First-principles data

Within DFT-PBEsol, the (100) facet of VCoSi (vanadium cobalt silicide) (Pnma, orthorhombic) (11.8 Å film) is found to have a work function φ of 4.9 eV.

InGaAl8P10 (indium gallium aluminum phosphide) (Pm, monoclinic) was studied in DFT-r2SCAN, where its mean atomic volume equals 21 Å³ per atom.

Within DFT-PBE, the (010) facet of titanium monosilicide (TiSi) (Cmmm, orthorhombic) (16.5 Å film) is found to have an electronic DOS in a window of about ±0.2 eV centered on the Fermi energy of 0.638 states/eV per atom.

A Nb dopant on a Ti site (Nb_Ti) in pyrochlore lanthanum dititanate (Fd-3m, cubic) (1 in 8) was studied in DFT-r2SCAN, where its total magnetic moment per cell equals 1 μB and its largest single-site spin moment (m_max) equals 0.396 μB.

Within DFT-PBE, PtTe (R-3m) (under -1% of biaxial strain in the (0001) plane) is found to have an electronic DOS in a window of about ±0.4 eV centered on the Fermi energy of 0.481 states/eV per atom.

As substituting for Se in Cd2SSe (R3m) (under +0.5% of biaxial strain in the (0001) plane ({111} on the underlying cubic axes), 25% As) was studied in DFT-PBEsol, where its lattice parameter a equals 4.233 angstrom, its c equals 20.65 angstrom, its ⟨dNN⟩ (dopant site, 4-fold coordination) equals 2.581 angstrom and its relative change in volume per atom equals 0.334 %.

A two-dimensional crystal of Hf2VS3Te3 (Cm, monoclinic) (2 layers) was studied in rev-vdW-DF2 (remark: doubtful: the average over energy may be far from the value at the Fermi level itself, and can even change the other way), where its electronic DOS in a window of about ±0.2 eV centered on the Fermi energy equals 0.700 states/eV per atom.

Within PBE+D3(BJ), the (11-20) facet of CuPt-ordered In2PAs (6.3 Å film) is found to have an ionization energy of 5.0 eV.

Within rev-vdW-DF2, a two-dimensional crystal of α-molybdenum ditelluride (3 layers) is found to have a calculated energy gap of 0.8 eV. As measured, MoTe2 (P63/mmc) has an optical gap of 1.1 eV (monolayer, direct).

Within DFT-r2SCAN, AlInGa6P4As4 (P1) is found to have a hole eff. mass (directional harmonic avg.) of 0.183 m_e.

Zn2SeTe (R3m) was studied in DFT-PBE, where its lattice parameter a equals 4.221 angstrom and its c equals 20.65 angstrom.

Within PET-OMat-S (machine-learned potential), the (010) facet of MnP-type chromium arsenide (3.6 Å film) is found to have a surface energy γ of 0.7 J/m2.

Within DFT-PBEsol, a P dopant on an O site (P_O) (next to 2 Zr) in zirconium titanate (ZrTiO4) (Pmc2_1, orthorhombic) (12.5% P) is found to have a lattice parameter a of 3.740 angstrom, a lattice parameter b of 9.867 angstrom, a c of 5.599 angstrom, a ⟨dNN⟩ (dopant site, 2-fold coordination) of 2.626 angstrom and a relative change in volume per atom of -6.646 %.

PtHgIn intermetallic (P4_2/mmc, tetragonal) was studied in PET-OMAD-S (machine-learned potential), where its K0 equals 100 GPa.

HfNbAlC (hafnium niobium aluminum carbide) (P-3m1, trigonal) was studied in DFT-PBE, where its electronic DOS in a window of about ±0.2 eV centered on the Fermi energy equals 0.319 states/eV per atom.

The (001) facet of trirutile magnesium tantalate (4.6 Å film) was studied in PBE0@PBE, where its ionization energy equals 9.0 eV.

Within vdW-DF-C09, TiNbSi4 (titanium niobium silicide) (F222, orthorhombic) is found to have an electronic DOS in a window of about ±0.4 eV centered on the Fermi energy of 0.274 states/eV per atom.

The (110) facet of zinc-blende SiGe (9.8 Å film, hydrogen-capped) was studied in WC, where its EA equals 3.5 eV.

Within DFT-PBE, the (11-20) facet of ScInAl2N4 (scandium indium aluminum nitride) (P3m1, trigonal) (8.3 Å film) is found to have an ionization energy of 4.8 eV.

Within DFT-PBE, the (010) surface of Nb2Se3 (P21/m) (3.4 Å film) is found to have an electronic DOS in a window of about ±0.2 eV centered on the Fermi energy of 1.066 states/eV per atom.

Cr substituting for Fe in Co4Al3Fe (Im-3m) (1 in 4) was studied in DFT-PBE, where its electronic DOS in a window of about ±0.4 eV centered on the Fermi energy equals 0.526 states/eV per atom, its spin polarization near the Fermi level equals 41.57 %, its total magnetic moment per cell equals 18 μB and its largest single-site spin moment (m_max) equals 2.688 μB.

Within rev-vdW-DF2, MoSeTe (P6_3mc, hexagonal) is found to have a lattice parameter a of 3.418 angstrom and a c of 13.50 angstrom.

Within PET-MAD-S 1.6 (machine-learned potential), the (11-20) surface of Ru2N (R-3m) (4.1 Å film) is found to have a surface energy γ of 1.9 J/m2.

AlIn3N4 (aluminum indium nitride) (P-43m, cubic) was studied in r²SCAN+D3(BJ), where its mean atomic volume equals 14 Å³ per atom.

CdMg3O4 (Amm2) was studied in DFT (LDA), where its E_form equals -2.5 eV per atom.

Within r²SCAN+D3(BJ), the (11-20) surface of LiCuClBr (P3m1) (3.9 Å film) is found to have an ionization energy of 5.2 eV.

Neutral antisite Ga on the P sublattice (Ga_P) (site 2 of 3) in Ga6P3As2Sb (P3m1, trigonal) (36-atom cell, from the pure elements) was studied in DFT-PBE, where its formation energy equals 1.7 eV.

The neutral Mo vacancy (V_Mo) in W2MoN3 (tungsten molybdenum nitride) (P-6m2, hexagonal) (under +2% of biaxial strain in the (0001) plane, 24-atom cell, from the pure elements) was studied in r²SCAN+SOC (remark: doubtful: it includes the strain energy of another functional's geometry), where its formation energy equals -1.7 eV.

Co5Pd3N2 (cobalt palladium nitride) (I4/mmm, tetragonal) was studied in DFT-PBE, where its E_form equals 0.1 eV per atom.

Within r²SCAN+D3(BJ), a sheet of Th2SeS5 (Pm) (1 layer) (remark: doubtful) is found to have an ionization energy of 6.4 eV.

CaCdZn2O4 (Amm2) was studied in MACE-MPA-0 (machine-learned potential), where its transverse wave speed cT in a polycrystalline solid equals 2.090 km s⁻¹ and its elastic Debye temperature θD equals 282.8 K.

Within DFT-PBE, fluorite-type barium fluoride is found to have an E_form of -3.9 eV per atom. In experiments on it, the formation enthalpy is -1207.1 kJ/mol (298 K).